First-principles data

Within hybrid DFT (HSE06), ScTiAu4Al2 in P4/mmm is found to have a compression modulus of 140 GPa.